Computed values

- NH<sub>2</sub> on a Si(100)-(2×1) slab whose dimer atoms each carry one Br, coverage 0.85 per nm², reacted: its N on 2 Si, inserted into a surface bond, and in the surface 1 Si-Si bond opened: RPBE-D3//r2SCAN+rVV10 (remark: not checked against measurements; electrons probably enter the slab's conduction band, so it's sensitive to the cell and method; other products may be lower) adsorption energy of the reacted state relative to the gas-phase molecule (negative if exothermic) -1.79 eV